DFT results

Compound	System	Method	Remark	Standard deviation of the full EPR spectrum due to In, Ga and H hyperfine splittings [mT]	Standard deviation of the full EPR spectrum due to In, Ga and H hyperfine splittings excluding the largest-contributing nucleus [mT]	Unpaired-spin participation ratio relative to the cell size (about 170 atoms)
amorphous InGaZnO4 generated with a cooling rate of 3 K/ps	O vacancy (charge +1; the missing O was bonded to 3 In; nearest metals In at 2.1 Å, In at 2.2 Å, In at 2.3 Å, Zn at 2.9 Å and Ga at 3.4 Å)	HSE06 on r2SCAN geometries	not checked against measurements; a learned potential made the glass; this form is never the stable one in HSE06	294.7	83.7	0.057